Calculated properties

According to r2SCAN-D4//ωB97X-D3(BJ), the gas-phase dissociation Hf(OMe)4(AsH3) → Hf(OMe)4 + AsH3 (remark: not checked against measurements) has a bond dissociation energy at 0 K of 0.07 eV.
According to PBE0-D3(BJ)//ωB97X-D3(BJ), the gas-phase dissociation Se(vinyl)Cl → SeCl + C2H3 (remark: not checked against measurements) has a bond dissociation energy at 0 K of 3.02 eV.
At the PBE0-D3(BJ)//ωB97X-D3(BJ) level, the gas-phase dissociation CHF2CF2CHF2 → CHF2CF2CF2 + H (parent molecule: 1,1,2,2,3,3-hexafluoropropane) (remark: not checked against measurements) shows a bond dissociation energy at 0 K of 4.15 eV.
At the B2GP-PLYP-D3(BJ)//ωB97X-D3(BJ) level, the gas-phase dissociation Zr(CF3)(OMe)3 → Zr(OMe)3 + CF3 (remark: not checked against measurements) shows a bond dissociation energy at 0 K of 3.25 eV.
At the r2SCAN-D4//ωB97X-D3(BJ) level, the gas-phase dissociation MoCl4(PMe3)2 → MoCl3(PMe3)2 + Cl (remark: not checked against measurements) shows a bond dissociation energy at 0 K of 3.35 eV.
At the B2GP-PLYP-D3(BJ)//ωB97X-D3(BJ) level, the gas-phase dissociation SiHFBr2 → SiFBr2 + H (remark: not checked against measurements) shows a bond dissociation energy at 0 K of 3.79 eV.
At the r2SCAN-D4//ωB97X-D3(BJ) level, the gas-phase dissociation Te(OMe) → Te + OCH3 (remark: not checked against measurements) shows a bond dissociation energy at 0 K of 2.02 eV.
At the PBE0-D3(BJ)//ωB97X-D3(BJ) level, the gas-phase dissociation ZnMe(NC4H8) → ZnMe + NC4H8 (ligand: pyrrolidino) (remark: not checked against measurements) shows a bond dissociation energy at 0 K of 2.75 eV.
At the B2GP-PLYP-D3(BJ)//ωB97X-D3(BJ) level, the gas-phase dissociation SiMe(OSiH3) → Si(OSiH3) + CH3 (remark: not checked against measurements) shows a bond dissociation energy at 0 K of 3.07 eV.
According to r2SCAN-D4//ωB97X-D3(BJ), vapor-phase C₇F₈ splitting into neutral C₆F₅ and CF₃ fragments (parent molecule: octafluorotoluene) (remark: not checked against measurements) has a bond dissociation energy at 0 K of 4.28 eV.
According to B2GP-PLYP-D3(BJ)//ωB97X-D3(BJ), the gas-phase dissociation ZnCl2(SMe2) → ZnCl(SMe2) + Cl (remark: not checked against measurements) has a bond dissociation energy at 0 K of 4.55 eV.
According to B2GP-PLYP-D3(BJ)//ωB97X-D3(BJ), the gas-phase dissociation SiH(OMe) → Si(OMe) + H (remark: not checked against measurements) has a bond dissociation energy at 0 K of 3.08 eV.
According to CCSD(T)//ωB97X-D3(BJ), the gas-phase dissociation PHMe2 → PHMe + CH3 (remark: not checked against measurements) has a bond dissociation energy at 0 K of 3.05 eV.
At the CCSD(T)//ωB97X-D3(BJ) level, the gas-phase dissociation BMe(NMe2) → BMe + NMe2 (remark: not checked against measurements) shows a bond dissociation energy at 0 K of 4.05 eV.
At the PBE0-D3(BJ)//ωB97X-D3(BJ) level, the gas-phase dissociation HfCp(OMe)3 → HfCp(OMe)2 + OCH3 (remark: not checked against measurements) shows a bond dissociation energy at 0 K of 4.64 eV.
According to r2SCAN-D4//ωB97X-D3(BJ), the dissociation of MnH(CO)₅ into Mn(CO)₅ and H in the gas phase (remark: not checked against measurements) has a bond dissociation energy at 0 K of 2.74 eV.
According to CCSD(T)//ωB97X-D3(BJ), the gas-phase dissociation WOCl4 → WCl4 + O (remark: not checked against measurements; some of this molecule's thresholds have a large triples correction) has a bond dissociation energy at 0 K of 6.19 eV.
At the PBE0-D3(BJ)//ωB97X-D3(BJ) level, vapor-phase AsH₂(NCO) splitting into neutral AsH₂ and NCO fragments (remark: not checked against measurements) shows a bond dissociation energy at 0 K of 3.17 eV.
According to PBE0-D3(BJ)//ωB97X-D3(BJ), the gas-phase dissociation AlMe2(tBu) → AlMe(tBu) + CH3 (remark: not checked against measurements) has a bond dissociation energy at 0 K of 3.36 eV.
According to CCSD(T)//ωB97X-D3(BJ), the gas-phase dissociation TaCl4I → TaCl3I + Cl (remark: not checked against measurements) has a bond dissociation energy at 0 K of 3.54 eV.
According to r2SCAN-D4//ωB97X-D3(BJ), the gas-phase dissociation Ni(EtCp)H → NiH + EtCp (remark: not checked against measurements) has a bond dissociation energy at 0 K of 3.04 eV.
According to ωB97M-V//ωB97X-D3(BJ), the dissociation of IrO₂(OH)₂ into IrO(OH)₂ and O in the gas phase (remark: not checked against measurements) has a bond dissociation energy at 0 K of 2.94 eV.
At the PBE0-D3(BJ)//ωB97X-D3(BJ) level, the gas-phase dissociation Ti(MeCp)I3 → TiI3 + MeCp (remark: not checked against measurements; the double hybrid and the other functionals disagree) shows a bond dissociation energy at 0 K of 3.31 eV.
According to ωB97M-V//ωB97X-D3(BJ), the gas-phase dissociation tBuBr → CH3CBr(CH2)CH3 + H (parent molecule: tert-butyl bromide) (remark: not checked against measurements) has a bond dissociation energy at 0 K of 4.23 eV.